DFT results

Crystal  Symmetry  Theory  Remark  Result  measured
UCdO4  Cmmm, no. 65  HSE06  -  optical dielectric constant 4.37; index of refraction 2.09; optical birefringence 0.379; reflectance in the transparent region below the gap 0.124; optical polarizability 10.8 Å³ per formula unit  -
xenotime YPO4  I4_1/amd, no. 141  r2SCAN  -  optical dielectric constant 3.12; ionic dielectric constant ε_ion 5.48; index of refraction 1.77; optical birefringence 0.101; reflectance in the transparent region below the gap 0.077; optical polarizability 7.09 Å³ per formula unit  refractive index 1.72, size of the birefringence 0.096 (xenotime)
HfO2  Pbca, no. 61  HSE06  -  optical dielectric constant 4.28; index of refraction 2.07; optical birefringence 0.062; reflectance in the transparent region below the gap 0.121; optical polarizability 4.32 Å³ per formula unit  HfO2 (phase not stated): electronic permittivity 4 (from refractive index squared), refractive index 2.08 (at 480 nm)
Sr6CaSnB6O18  R-3, no. 148  r2SCAN  -  optical dielectric constant 3.01; ionic dielectric constant ε_ion 7.70; index of refraction 1.73; optical birefringence 0.009; reflectance in the transparent region below the gap 0.072; optical polarizability 38.5 Å³ per formula unit  -
ZrBaGe2O7  C2, no. 5  r2SCAN  -  optical dielectric constant 3.54; ionic dielectric constant ε_ion 10.1; index of refraction 1.88; optical birefringence 0.055; reflectance in the transparent region below the gap 0.093; optical polarizability 17.5 Å³ per formula unit  -
Zn2SrF6  C2/m, no. 12  r2SCAN  -  optical dielectric constant 2.15; ionic dielectric constant ε_ion 5.38; index of refraction 1.47; optical birefringence 0.020; reflectance in the transparent region below the gap 0.036; optical polarizability 8.71 Å³ per formula unit  -
InZnF4  P1, no. 1  HSE06  -  optical dielectric constant 3.02; index of refraction 1.74; optical birefringence 0.195; reflectance in the transparent region below the gap 0.073; optical polarizability 7.16 Å³ per formula unit  -
La3AlS6  Cmc21  HSE06  -  optical dielectric constant 5.28; index of refraction 2.30; optical birefringence 0.044; reflectance in the transparent region below the gap 0.155; optical polarizability 36.3 Å³ per formula unit  -
MnTe6O13  R-3, no. 148  HSE06  -  optical dielectric constant 4.55; index of refraction 2.13; optical birefringence 0.125; reflectance in the transparent region below the gap 0.131; optical polarizability 38.3 Å³ per formula unit  -
Zr3GeO8  I-42m, no. 121  r2SCAN  -  optical dielectric constant 4.79; ionic dielectric constant ε_ion 18.3; index of refraction 2.19; optical birefringence 0.085; reflectance in the transparent region below the gap 0.139; optical polarizability 17.6 Å³ per formula unit  -
Zn7Ba2F18  P-1, no. 2  HSE06  -  optical dielectric constant 2.34; index of refraction 1.53; optical birefringence 0.015; reflectance in the transparent region below the gap 0.044; optical polarizability 25.1 Å³ per formula unit  -
Al7InN8  Cm, no. 8  r2SCAN  -  optical dielectric constant 4.50; ionic dielectric constant ε_ion 4.14; index of refraction 2.12; optical birefringence 0.044; reflectance in the transparent region below the gap 0.129; optical polarizability 22.6 Å³ per formula unit  -
CaSiTeO6  P312, no. 149  HSE06  -  optical dielectric constant 3.12; index of refraction 1.77; optical birefringence 0.151; reflectance in the transparent region below the gap 0.077; optical polarizability 10.5 Å³ per formula unit  -
TlNaO2  R-3m, no. 166  HSE06  -  optical dielectric constant 4.33; index of refraction 2.08; optical birefringence 0.374; reflectance in the transparent region below the gap 0.123; optical polarizability 6.75 Å³ per formula unit  -
ErNaSe2  R-3m, no. 166  HSE06  -  optical dielectric constant 5.28; index of refraction 2.30; optical birefringence 0.271; reflectance in the transparent region below the gap 0.155; optical polarizability 14.0 Å³ per formula unit  -
zinc-blende AlAs  F-43m  HSE06  -  optical dielectric constant 8.16; index of refraction 2.86; optical birefringence 0.000; reflectance in the transparent region below the gap 0.232; optical polarizability 7.70 Å³ per formula unit  electronic permittivity 8.16 (300 K), refractive index 3 (zincblende, at 900 nm, approximate)
InBiBa4O8  Cmmm, no. 65  r2SCAN  has imaginary modes  optical dielectric constant 4.40; ionic dielectric constant ε_ion 19.3; index of refraction 2.10; optical birefringence 0.016; reflectance in the transparent region below the gap 0.126; optical polarizability 30.7 Å³ per formula unit  -
VMgLiO4  Cmcm, no. 63  r2SCAN  -  optical dielectric constant 3.41; ionic dielectric constant ε_ion 5.51; index of refraction 1.85; optical birefringence 0.021; reflectance in the transparent region below the gap 0.089; optical polarizability 7.97 Å³ per formula unit  -
α-NbO5P  -  HSE06  -  optical dielectric constant 3.60; index of refraction 1.90; optical birefringence 0.008; reflectance in the transparent region below the gap 0.096; optical polarizability 9.37 Å³ per formula unit  -
cubic perovskite PbCsCl3  -  r2SCAN and r2SCAN+rVV10  -  optical dielectric constant 3.63; index of refraction 1.90; optical birefringence 0.000; reflectance in the transparent region below the gap 0.097; optical polarizability 19.9 Å³ per formula unit; largest ωLO among the polar modes 241 cm⁻¹  -
FeSr2O3Cl  P4/nmm, no. 129  HSE06  -  optical dielectric constant 3.86; index of refraction 1.97; optical birefringence 0.090; reflectance in the transparent region below the gap 0.106; optical polarizability 12.9 Å³ per formula unit  -
SnRbIO6  P6_322, no. 182  HSE06  -  optical dielectric constant 2.75; index of refraction 1.66; optical birefringence 0.210; reflectance in the transparent region below the gap 0.062; optical polarizability 13.6 Å³ per formula unit  -
BeCdTe2  Cm, no. 8  r2SCAN and r2SCAN+rVV10  -  optical dielectric constant 7.35; ionic dielectric constant ε_ion 2.52; index of refraction 2.71; optical birefringence 0.084; reflectance in the transparent region below the gap 0.213; optical polarizability 18.1 Å³ per formula unit  -
PtMgCuO4  Imma, no. 74  HSE06  -  optical dielectric constant 4.90; index of refraction 2.21; optical birefringence 0.410; reflectance in the transparent region below the gap 0.143; optical polarizability 10.4 Å³ per formula unit  -